Computed values

r2SCAN + spin-orbit coupling predicts that C₆H₁₅NO₂ (P1̄) has a valence spin splitting of 0.00 meV, a valence spin splitting coefficient α of 0.00 eV Å, a conduction spin splitting of 0.00 meV and a conduction spin splitting coefficient α of 0.00 eV Å. r2SCAN + spin-orbit coupling gives AlAuHf (F4̄3m) a valence spin splitting of 86 meV, a conduction spin splitting of 9 meV and a conduction spin splitting coefficient α of 0.31 eV Å. r2SCAN + spin-orbit coupling gives SrIn(BF4)F2 (P1) a valence spin splitting of 2 meV, a conduction spin splitting of 0.00 meV and a conduction spin splitting coefficient α of 0.11 eV Å. r2SCAN + spin-orbit coupling predicts that ordered BiGa₀.₅Al₀.₅O₃ (P2₁/c) has a valence spin splitting of 0.00 meV, a valence spin splitting coefficient α of 0.00 eV Å, a conduction spin splitting of 0.00 meV and a conduction spin splitting coefficient α of 0.00 eV Å.